DFT results

TPSS predicts that Sn3Ge6Si (R3m) has an electronic density of states near the Fermi level (within about 0.2 eV) of 0.041 states/eV per atom.
PET-OMat-S (machine-learned potential) gives chalcopyrite zinc silicon arsenide (I-42d) a V/N of 22 Å^3/atom.